* (10-10)-oriented hexagonal In1 Sc2 Se1 surface (space group P6_3/mmc, No. 194): r2SCAN (remark: on (10−10), next to Sc) ΔE‡_diss(NH3*, r²SCAN) 0.98 eV, transition-state energy ETS for dissociative adsorption of NH3 (r²SCAN) -0.076 eV